Computed values

[evGW@r²SCAN] Ti3N4 in #62: calculated bandgap energy = 0.9 eV [observed: Ti3N4 (phase not stated): optical gap = 0.93 eV]
[PBEsol] Au4In in #87: calculated bandgap energy = 0.0 eV
[r²SCAN+rVV10] Co2Ge3O8 in #12, (100) surface plane, 4.8 Å slab: calculated bandgap energy = 1.3 eV
[HSE06] InSn5 in Cmmm, (010) surface, 7.2 Å film: calculated bandgap energy = 0.0 eV
[LDA] Hf2Pt2S3Se5 in #8, 2D slab, 2-layer slab: calculated bandgap energy = 0.4 eV
[HSE06] fcc RuH, (110) surface plane, 5.6 Å slab: calculated bandgap energy = 0.0 eV
[HSE06] MgAg2Cu, thin film exposing the (100) face, ~10 Å thick ({110} of the parent tetragonal lattice), outermost Ag replaced by Cd: calculated bandgap energy = 0.0 eV
[HSE06] Sc3AsS2 in C2/m: calculated bandgap energy = 0.0 eV
[r²SCAN+rVV10] BaSrCrO4 in #11: calculated bandgap energy = 1.6 eV
[PBEsol+DMFT] TlMnAsI6 in #149, (11-20) surface plane, 11.0 Å slab: calculated bandgap energy = 2.0 eV
[HSE06] ScHfNi in Pnma, (001) surface, 7.6 Å film: calculated bandgap energy = 0.0 eV
[HSE06] Ag2Ga2STe3 in #5: calculated bandgap energy = 1.4 eV
[HSE12s] TiPt2Al, thin film exposing the (110) face, approximately 8 Å thick: calculated bandgap energy = 0.0 eV
[HSE06] Zr4IrGa in #97, (100) surface plane, 16.5 Å slab: calculated bandgap energy = 0.0 eV
[N12-SX] K2CaSn2S4 in #12, (010) surface plane, 8.1 Å slab: calculated bandgap energy = 2.0 eV
[LDA] Ti4CoCu3 in I4mm: calculated bandgap energy = 0.0 eV
[HISS+SOC] ZrSnO4 in #119: calculated bandgap energy = 5.9 eV
[mBEEF] Sr2Pt2Sn in #15: calculated bandgap energy = 0.0 eV
[PBEsol] Pd2GeO6 in C2/m, sheet, 1 layer: calculated bandgap energy = 1.6 eV
[rev-vdW-DF2] BaPt4B4 in I4/m: calculated bandgap energy = 0.0 eV
[HSE06] TiTaCN in #160, (11-20) surface plane, 4.6 Å slab: calculated bandgap energy = 0.0 eV
[PBEsol+DMFT] LaNi2Ga5 in Immm: calculated bandgap energy = 0.0 eV
[HSE06+D3] WMoSe2Te2 in C2/m, sheet, 1 layer: calculated bandgap energy = 1.9 eV
[r²SCAN-L] SrCO3 in #11: calculated bandgap energy = 4.8 eV